First-principles data

formula	system	theory	remark	minimum E_seg with respect to an equivalent bulk CoSi2 site (negative if bound) [eV]
Co substituting for Si at the Σ5 (310)[001] symmetric tilt grain boundary in fluorite CoSi2	with 1.12 solute atoms per square nanometre	RPBE	not checked against measurements; a lower structure may exist	-1.23